Calculated properties

| compound | case | theory | remark | result |
|---|---|---|---|---|
| cubic cadmium telluride | lead dopant on a cadmium site (Pb_Cd) | hybrid DFT (HSE06) | spin-orbit coupling matters here, and is left out | (0/1+) thermodynamic transition level above the valence band edge 0.51 eV; (0/1+) thermodynamic transition level below the conduction band edge 1.07 eV |
| alpha-beryllium oxide | rhodium dopant on a beryllium site (Rh_Be) | hybrid DFT (HSE06) | less sure for a partly filled d or f shell; the host's gap may be too narrow | (1+/2+) thermodynamic transition level above the valence band edge 1.45 eV; (1+/2+) thermodynamic transition level below the conduction band edge 8.12 eV; (0/1+) thermodynamic transition level above the valence band edge 3.08 eV; (0/1+) thermodynamic transition level below the conduction band edge 6.49 eV; (1-/0) thermodynamic transition level above the valence band edge 5.28 eV; (1-/0) thermodynamic transition level below the conduction band edge 4.29 eV |